crystal, space group, case, theory, result
intermetallic Co2AlNi, P-6m2, -, LAK, average DOS within approximately ±0.2 eV of the Fermi level 0.769 states/eV per atom; avg. Fermi velocity v_F 2.905 10⁵ m/s; spin polarisation of the electronic states near the Fermi level -53.34 %; highest spin moment of any atom 1.821 μ_B
Si3C, R3m, at 15 GPa, DFT (r2SCAN), average DOS within approximately ±0.2 eV of the Fermi level 0.210 states/eV per atom; avg. Fermi velocity v_F 9.225 10⁵ m/s
L12-ordered Fe3Pd, -, -, DFT-PBEsol, average DOS within approximately ±0.2 eV of the Fermi level 1.091 states/eV per atom; avg. Fermi velocity v_F 3.200 10⁵ m/s; spin polarisation of the electronic states near the Fermi level -66.46 %; highest spin moment of any atom 2.698 μ_B
intermetallic RuRhAl2, P4/mmm, -, DFT (r2SCAN), average DOS within approximately ±0.2 eV of the Fermi level 0.337 states/eV per atom; avg. Fermi velocity v_F 6.755 10⁵ m/s